Computed values

| compound | case | functional | minimum adsorbate–surface Zn–Rh distance [Å] | minimum adsorbate–surface C–Rh distance [Å] | minimum adsorbate–surface O–Rh distance [Å] | longest C-C bond length in the adsorbate [Å] | maximum Zn-O bond length within the adsorbate [Å] | maximum C-O bond length within the adsorbate [Å] |
|---|---|---|---|---|---|---|---|---|
| Zn(acac) adsorbed on Rh(111) | acac: acetylacetonate | rev-vdW-DF2 | 2.53 | 2.18 | 2.10 | 1.52 | 2.25 | 1.37 |